Simulation summary

The (20-21) surface of Mo2GaN (P63/mmc) was studied in PBEsol (remark: perhaps lowered by a distortion), where its surface energy equals 1.58 J/m2.
Within r2SCAN, rhombohedral calcium hafnium oxide Ca₄HfO₆(101̄1) surface (R3̄c) is found to have a surface energy of 1.00 J/m2.
Within r2SCAN, the (100) surface of KLiBaSrH6 (F-43m) (remark: perhaps lowered by a distortion) is found to have a surface energy of 0.35 J/m2.
orthorhombic manganese rhodium boride MnRhB₂(111) surface (Amm2) was studied in r2SCAN, where its surface energy equals 1.78 J/m2.
Within r2SCAN, trigonal silver hafnium titanium selenide AgHfTi₂Se₆(0001) surface (P3̄1m) is found to have a surface energy of 0.27 J/m2.
cubic hafnium telluride HfTe₂(100) surface (Fd3̄m) was studied in r2SCAN+rVV10, where its surface energy equals 0.55 J/m2.
Within r2SCAN, hexagonal aluminum niobium nitride AlNb₂N₃(101̄0) surface (P6₃/mmc) is found to have a surface energy of 2.46 J/m2.
A (100)-oriented surface of orthorhombic YThRu₂ intermetallic (Amm2) was studied in r2SCAN, where its surface energy equals 1.17 J/m2.
Within r2SCAN, orthorhombic chromium cobalt boride CrCoB(102) surface (Pnma) is found to have a surface energy of 2.93 J/m2.
A (104)-oriented surface of tetragonal Fe₆CoPd intermetallic (P4/mmm) was studied in r2SCAN, where its surface energy equals 2.32 J/m2.
Within r2SCAN, tetragonal niobium tungsten boride Nb₂WB₂(211) surface (P4/mbm) is found to have a surface energy of 3.41 J/m2.
The (401) surface of FeSi (C2/m) was studied in r2SCAN, where its surface energy equals 1.83 J/m2.